Simulation summary

Calculations on ordered Hf₀.₂₅Zr₀.₂₅Ti₁.₅Ge in Amm2 with SCAN (remark: doubtful: it includes the strain energy of another functional's geometry) yield an E_form of -0.69 eV atom⁻¹.
Calculations on substitutional S on the O site (next to 2 Fe) in Ba₃ZrFe₂O₉ in P3̄m1 (11.1% S) with mBJ yield a theoretical ε(lowest unoccupied) − ε(highest occupied) of 0.000 eV.
With HSE06, we obtain for substitutional Li on the Zn site in Rb₂ZnGeSe₄ in I4̄2m (1 in 4) a theoretical widest band gap in the vicinity of the Fermi level of 2.792 eV and a theoretical ε(lowest unoccupied) − ε(highest occupied) of 0.000 eV.
With r2SCAN+rVV10, we obtain for H substituting for O (next to 1 Ni) in Ba3NiO4 in R-3c (1 in 16) a M_tot per cell of 7 μB and a largest on-site spin moment of 1.390 μB.
Calculations on the (010) facet of Ba₂SiO₄ (barium orthosilicate) in P2₁/m (5.7 Å film) with PBEsol yield an electron affinity of 1.17 eV.
Calculations on TaNbW4 in P-3m1 with r2SCAN yield an atomic volume of 16.5 Å³ per atom.
Calculations on substitutional Br on the Te site (site 2 of 5) in Hg₅ZnSeTe₅ in P1 (1 in 15) with r2SCAN yield a unit-cell edge length a of 4.551 angstrom, a unit-cell edge length b of 9.081 angstrom, a cell length c of 10.25 angstrom, a mean distance between the dopant and its 4 nearest neighbours of 3.032 angstrom and a change in average atomic volume of 0.375 %.
Calculations on neutral antisite Te on the Cd sublattice in ordered Cd₀.₂₅Hg₀.₇₅Se₀.₇₅Te₀.₂₅ in R3m (32-atom cell, from the pure elements) with r2SCAN+D3(BJ) yield a defect formation energy of 2.62 eV.